{"compound": "Li2Tl2SnTe4", "space_group": "Ibam", "method": "a fit to the RPA's screening (on r²SCAN's bands)", "inverse range of the screening [Å⁻¹]": 1.11}